DFT results

At the r²SCAN molecular dynamics level, the recoil ejection of Cu from the surface of initially adsorbate-free Cu(111) slab with H added at an areal density of 4.6 nm⁻² (outward normal kick of 5.359 eV, Cu site with 9 Cu-Cu and 2 Cu-H bonds to the surface, 0.91 Å down from the uppermost atom, 0.66 nm² surface cell at 0 K, one trajectory) shows an outward normal displacement of Cu at t = 132.06 fs of 3.50 angstrom and an outward normal displacement of Cu at t = 184.88 fs of 4.02 angstrom.